DFT results

With SG4, we obtain for a (100)-oriented surface of MoZrHf (space group I4mm) (t_film = 5.0 Å) a density of states within about 0.2 eV of the Fermi level of 1.335 states/eV per atom. With DFT (PBEsol), we obtain for a (100)-oriented surface of MoNb5Ti2 (space group I4/mmm) (t_film = 11.4 Å) a density of states within about 0.2 eV of the Fermi level of 1.532 states/eV per atom. Calculations on a film, in (110) orientation, of In5Ag (thickness ≈ 9 Å) with DFT (PBEsol) (remark: doubtful) yield a density of states within about 0.2 eV of the Fermi level of 0.447 states/eV per atom. With DFT (PBEsol), we obtain for a (100)-oriented surface of RuRb2Cl5Br (space group I4mm) (t_film = 14.1 Å) a density of states within about 0.2 eV of the Fermi level of 0.680 states/eV per atom, a spin polarisation near the Fermi level of -99.97 % and a largest spin moment on one atom of 1.344 μB. Calculations on ZnCuLaMg (space group F-43m) with vdW-DF yield a density of states within about 0.2 eV of the Fermi level of 0.508 states/eV per atom and a mean Fermi velocity of 4.291 10⁵ m/s. Calculations on the (10-10) surface of Ni7Cu2 (space group P-62m) (17.6 Å film) with HSE06 hybrid DFT yield a density of states within about 0.2 eV of the Fermi level of 0.308 states/eV per atom, a spin polarisation near the Fermi level of -26.18 % and a largest spin moment on one atom of 1.013 μB. Calculations on a (11-20)-oriented surface of VZrHf2N4 (space group R3m) (t_film = 4.7 Å) with vdW-DF-cx yield a density of states within about 0.2 eV of the Fermi level of 0.430 states/eV per atom. With WC, we obtain for a (110)-oriented surface of ordered MgZr0.5Ti0.5 (space group P4mm) (t_film = 4.2 Å) a density of states within about 0.2 eV of the Fermi level of 1.222 states/eV per atom. With DFT-LDA, we obtain for the (100) surface of YFe2GeP (space group I4mm) (7.7 Å film) (remark: doubtful) a density of states within about 0.2 eV of the Fermi level of 0.904 states/eV per atom, a spin polarisation near the Fermi level of -3.67 % and a largest spin moment on one atom of 1.026 μB. With DFT (PBEsol), we obtain for a (10-10)-oriented surface of GaVO3 (space group P6_3/mmc) (t_film = 10.9 Å) (remark: doubtful: this method may have relaxed the cell to another structure than the given one) a density of states within about 0.2 eV of the Fermi level of 0.403 states/eV per atom, a spin polarisation near the Fermi level of 89.83 % and a largest spin moment on one atom of 1.389 μB. Calculations on a (001)-oriented surface of anti-rutile Ti2N (t_film = 4.5 Å) with BLYP yield a density of states within about 0.2 eV of the Fermi level of 0.980 states/eV per atom. With WC, we obtain for the (110) surface of TiWB2 (space group Amm2) (4.4 Å film) a density of states within about 0.2 eV of the Fermi level of 0.670 states/eV per atom. With DFT-LDA, we obtain for the (001) surface of MnPd4 (space group I4/m) (7.8 Å film) (remark: not the ground state) a density of states within about 0.2 eV of the Fermi level of 1.122 states/eV per atom, a spin polarisation near the Fermi level of 24.35 % and a largest spin moment on one atom of 3.952 μB. Calculations on a (10-10)-oriented surface of SnPd6Sb2 (space group P-62m) (t_film = 6.4 Å) with r2SCAN meta-GGA yield a density of states within about 0.2 eV of the Fermi level of 0.500 states/eV per atom. With BEEF-vdW, we obtain for a (100)-oriented surface of Nb8TaTi2 (space group C2/m) (t_film = 11.6 Å) a density of states within about 0.2 eV of the Fermi level of 1.477 states/eV per atom. Calculations on the (11-20) surface of LiYbPb (space group P-6m2) (9.7 Å film) with r²SCAN+rVV10 (remark: doubtful) yield a density of states within about 0.2 eV of the Fermi level of 4.794 states/eV per atom. With HISS+SOC, we obtain for the (100) surface of LaPtInGa2 (space group P4/nmm) (6.6 Å film) a density of states within about 0.2 eV of the Fermi level of 0.423 states/eV per atom. With r2SCAN meta-GGA, we obtain for a (11-20)-oriented surface of Sc2GeN (space group P6_3/mmc) (t_film = 8.0 Å) a density of states within about 0.2 eV of the Fermi level of 0.612 states/eV per atom. With r²SCAN+D4, we obtain for a (100)-oriented surface of AlZnLa (space group Imm2) (t_film = 4.6 Å) a density of states within about 0.2 eV of the Fermi level of 1.020 states/eV per atom. Calculations on the (110) surface of BaPdIn (space group P213) (10.1 Å film) with DFT (PBEsol) yield a density of states within about 0.2 eV of the Fermi level of 0.658 states/eV per atom. With DFT-LDA, we obtain for Sn3Si6C (space group Imm2) a density of states within about 0.2 eV of the Fermi level of 0.128 states/eV per atom. With DFT-LDA, we obtain for a (110)-oriented surface of AlNi2Ta (space group Fm-3m) (t_film = 8.4 Å) a density of states within about 0.2 eV of the Fermi level of 0.754 states/eV per atom. With AM05, we obtain for Ag3Pd2Mg4 (space group P-3m1) a density of states within about 0.2 eV of the Fermi level of 0.343 states/eV per atom. With r2SCAN meta-GGA, we obtain for the (010) surface of ScHf5C6 (space group C2/m) (4.9 Å film) a density of states within about 0.2 eV of the Fermi level of 0.456 states/eV per atom.